Computed values

| formula | space group | case | theory | result |
|---|---|---|---|---|
| BeHgGe2As4 | I-4 | - | DFT-r2SCAN | lattice thermal conductivity along the most conductive direction at 300 K (BTE, r2SCAN) 6.92 W/(m·K) |
| InSiS₃ | R3̄ | temperature: 300 | Boltzmann equation in r²SCAN+rVV10 | average κL at 300 K (BTE, r2SCAN) 5.18 W/(m·K); vdW-corrected r2SCAN phonon thermal conductivity κph in the direction of poorest heat conduction at 300 K 2.22 W/(m·K); ratio of κL in the most conductive direction to that in the least conductive at 300 K (Boltzmann transport, r²SCAN) 3.01; mean fractional phonon linewidth ⟨Γ/ω⟩ at T = 300 K from vdW-corrected r²SCAN 1.8 %; proportion of κL due to wave-like phonon tunnelling at 300 K (Boltzmann equation, r2SCAN) 2.81 % |
| Ac₃PbC | Pm3̄m | - | r²SCAN+rVV10 | calculated band gap 0.00 eV |
| NaAg₄Ga₂ (211) surface | P4₂/mnm | - | DFT-r2SCAN | vacuum work function 4.01 eV |
| Hf2GaSb3 | P-4m2 | - | G0W0@r²SCAN | G0W0 electron lifetime at 2 eV 13.7 fs; electron IMFP at 2 eV (G0W0) 6.2 nm; electron IMFP at 5 eV (G0W0) 0.9 nm; G0W0 hole lifetime at 2 eV 6.1 fs; hot-hole inelastic mean free path λh at 2 eV from one-shot GW 2.9 nm |
| TbPd₂Cu₃ | P6/mmm | - | r²SCAN with the coupling to phonons | γ (r2SCAN, with SOC correction if any) 5.20 mJ/(mol K²) |
| In₂SnTe | I4̄2d | - | DFT-r2SCAN | bulk elastic modulus 36 GPa |
| Sc₂TcSi₂ | P4/mbm | - | DFT-r2SCAN | bulk elastic modulus 140 GPa |